Within ωB97M-V//ωB97X-D3(BJ), the gas-phase dissociative electron attachment e⁻ + WO2(OtBu)2 → WO(OtBu)2 + O⁻ (remark: not checked against measurements) is found to have a thermochemical reaction threshold ΔE(0 K) of 5.33 eV.
Within optB86b-vdW on r2SCAN geometries, Sb migration by the vacancy mechanism in V2N in P-31m (on V's site, paired with a vacancy of V) (remark: not checked against measurements; activation energies built on it missed their lab check) is found to have an energy barrier for migration parallel to [001] of 4.19 eV, an E_m (3D), upper bound of 4.29 eV and a maximum saddle-point energy of the dopant-moving jumps, with the lowest dopant–vacancy pair as zero of 4.19 eV.
The reaction O-H* + GeF4 → O-GeF3* + HF (first ligand exchange) on hydroxylated monoclinic HfO₂(1̄11), with 2.3 terminal OH and 2.3 bridging OH per nm² (in-plane supercell area of 1.31 nm²) was studied in transition-state theory on RPBE//r2SCAN+rVV10 (remark: r2SCAN+rVV10 missed its lab check on barriers; other bonds change too), where its base-10 logarithm of the forward reaction rate constant (s⁻¹) from the adsorbed complex at 100 °C equals 2.6, its base-10 logarithm of the forward reaction rate constant (s⁻¹) from the adsorbed complex at 200 °C equals 4.6, its base-10 logarithm of the forward reaction rate constant (s⁻¹) from the adsorbed complex at 300 °C equals 5.9 and its base-10 logarithm of the forward reaction rate constant (s⁻¹) from the adsorbed complex at 400 °C equals 6.8.
AlH(CH₃) on the Al-terminated CuAl₂(001) slab (θ phase, initial Cl adatom density 9.6 per nm²) (in-plane cell area 1.46 nm²) was studied in rev-vdW-DF2 (remark: the surface itself rearranges; an adsorbed state may be short-lived; the layer has a lower arrangement that the search missed; may include a further rebuilding of the surface), where its shortest H–Al bond length between adsorbate and surface equals 1.74 Å, its d(Al–C) in the adsorbate equals 1.93 Å, its d(C–H) in the adsorbate equals 1.10 Å and its d(Al–H) in the adsorbate equals 1.65 Å.
Within CCSD(T)//ωB97X-D3(BJ), the gas-phase dissociative electron attachment e⁻ + ScCl2(NEt2) → ScCl2⁻ + NEt2 (remark: not checked against measurements; spin-contaminated) is found to have a thermochemical reaction threshold ΔE(0 K) of 2.63 eV.
Within ωB97M-V/SMD//B3LYP-D4, the aqueous cleavage of the Zn-O bond of Zn(OH)(H2O)2-OZn(OH)(H2O)2 (a cluster model of an oxide of In, Ga, Zn or Sn, such as IGZO or ITO) by HF2⁻ with NH4⁺ (3 further explicit waters, etchant at 1 mol/L, its parts already together, a path on which the metal first binds the new group) (remark: this method missed its lab check; includes the metal's uptake of water; the metal may hold too few waters; forms with a further bridge, which can be much lower, were left out) is found to have a G(reactant complex) − G(separated reactants) at 25 °C of -36.1 kJ/mol, a Gibbs free energy of the first transition state (Zn-F bond formation) relative to the separated reactants at 25 °C of -21.9 kJ/mol, a relative free energy of TS2 at 25 °C (Zn-O cleavage, separated reactants taken as zero) of -11.2 kJ/mol and a product-complex free energy at 25 °C, referenced to the free reactants of -36.2 kJ/mol.
the aqueous cleavage of the Si-N bond of Si(NH2)2(OH)-N(SiH3)2 (a cluster model of silicon nitride) by HO2⁻ (keeping its O-O bond) (3 further explicit waters, etchant at 1 mol/L, associative path) was studied in PBE0-D3(BJ)/SMD//B3LYP-D4 (remark: this method missed its lab check), where its G(reactant complex) − G(separated reactants) at 25 °C equals -9.1 kJ/mol, its Gibbs free energy of the first transition state (Si-O bond formation) relative to the separated reactants at 25 °C equals 50.0 kJ/mol, its free-energy difference at 25 °C (first intermediate, an adduct, minus separated reactants) equals 3.6 kJ/mol, its relative Gibbs energy of the adduct INT2 (25 °C, separated reactants as zero) equals 52.6 kJ/mol, its ΔG(separated reactants → Si-N cleavage TS3) at 25 °C equals 56.4 kJ/mol and its product-complex free energy at 25 °C, referenced to the free reactants equals -21.3 kJ/mol.
Within hybrid DFT (HSE06), Os on Ga's site in InGaZnO4 in P2/m (Ga and Zn ordered in rows, charge 0, spin 3/2, about Cs symmetry, nucleus: O with 2 Zn at 1.96 Å, 1 Ga at 2.00 Å and 1 Os at 2.22 Å, 2.22 Å from the atom with the most spin) is found to have a principal component of A(¹⁷O) with the smallest absolute value of -30.8 MHz, a ¹⁷O principal hyperfine coupling constant (middle by magnitude) of -37.5 MHz, a largest-magnitude principal value of the ¹⁷O hyperfine tensor of -48.6 MHz and a core-polarisation term of the isotropic ¹⁷O HFCC of 6.19 MHz.
Within DFT (r2SCAN), α-Ga2O3 (R-3c) with Ge on 3.12% of the Ga sites (1.3×10²¹ cm⁻³) (periodic array of neutral dopants, at the undoped r2SCAN lattice) (remark: not checked against measurements) is found to have a spin-orbit-induced change in the band-filling energy E_F − E_c of the undoped host at equivalent rigid-band electron doping of 0.000 eV.
A C atom (in C9H15Pt; bonded to 3 H and Pt; 5.8 Å above the adsorbate-free surface's top heavy atom; one of 2 alike) of the adsorbed product of the step Pt(MeCp)Me3 → C9H15Pt* + H* (Pt(MeCp)Me3 dissociates at a C-H bond of the ring's methyl) on clean Pt(111) (surface concentration Γ = 0.94 nm⁻²) was studied in RPBE ΔSCF on r2SCAN+rVV10 geometries (remark: its lab check passed, but had no case like this; the program warned about the relaxation's electronic state; the product may have lower forms; a charge-transfer final state, so the main line may lie higher), where its C 1s BE (vs. E_F, one-point calibration to experiment) equals 283.92 eV.
Within r2SCAN+rVV10, an α-In₂Se₃-type Al₂SeTe₂ monolayer ordered Se-Al-Te-Al-Te upward (top-tetrahedral reversed form strained to the lattice of the bottom-tetrahedral polar form) (remark: not checked against measurements) is found to have an Al-Se bond length (6-coordinated Al) of 2.56 Å, an Al-Te bond length (6-coordinated Al) of 2.87 Å, a shortest Al-Te bond distance (Al coordination number 4) of 2.53 Å and a maximum Al–Te bond length for Al with coordination number 4 of 2.63 Å.
a free-standing (010) film of 6 cation layers cut from polar orthorhombic (Pca21) Hf0.5Zr0.5O2 (polar axis c, Hf and Zr in alternate planes, 2×1 cell, bare, doped with 2 Gd for Hf and 1 O vacancy per 53 Å² cell, dopants in the outermost cation layer) was studied in r2SCAN+rVV10 (remark: not checked against measurements), where its mean effective co-ordination number of gadolinium equals 5.0, its mean Gd–ligand bond length equals 2.224 Å, its mean Gd Bader charge equals 2.06 e, its minimum Gd–Gd separation equals 3.56 Å, its minimum distance between Gd and the oxygen vacancy equals 2.07 Å and its mean Δ(bond vector) far from dopants equals 0.01 Å.
the elementary step *HfNI₃ → *HfI₃ + *N on the Hf/N-terminated (100) facet of HfN was studied in optB88-vdW//rev-vdW-DF2 (remark: this method puts whole depositions too far uphill), where its ΔE of reaction with adsorbates at infinite separation equals 2.80 eV.
The band of the bend of OH bonded to Hf and Si (mixed with the Si-O stretch of OH bonded to Si; bend of OH bonded to Si; the higher in wavenumber of 2 such; 2 modes per cell) at the reacting site before the step Hf-O-H* + SiCl4 → Hf-O-SiCl3* + HCl (earlier: HfCl4 binds at O-H and loses Cl as HCl, then H2O replaces the grafted group's Cl with OH, releasing HCl (three times)) on α-cristobalite SiO2(101) with 4.9 single silanols per nm² (1.6 nm² cell) was studied in DFT-PBEsol (remark: not checked against measurements; rough, from few k-points), where its integrated IR absorption intensity per cell, summed over both in-plane polarisations equals 430 km/mol.
Within a mean-field microkinetic model on RPBE//rev-vdW-DF2 (worse than guessing on published processes), thermal ALD of MoSi2 on Mo/Si-terminated tetragonal MoSi2(110) from MoCl4, then SiH4 (doses: 10 Pa for 2 s then 100 Pa for 10 s, with 5 s purges) (remark: this model missed its lab check; self-limited growth; the amount may depend on the film's assumed reach) is found to have a net growth per cycle (GPC) of Mo at 300 °C of 12 atoms/nm², a net growth per cycle (GPC) of Si at 300 °C of 24 atoms/nm², a net growth per cycle (GPC) of Mo at 400 °C of 13 atoms/nm² and a net growth per cycle (GPC) of Si at 400 °C of 27 atoms/nm².
An Oᵢ center in β-gallium oxide (μ_tot(q = 0) = 0 μB, μ_tot(q = -1) = 1 μB, q = 0 in a metastable atomic configuration) was studied in hybrid DFT (HSE06) (remark: one charge is never the lowest (negative U); one vibration describes it poorly; the host also self-traps holes; from an extrapolated curve; such barriers missed their lab check, and real ones can be far lower), where its E_b (Marcus), hole capture, q = -1 equals 0.00 eV.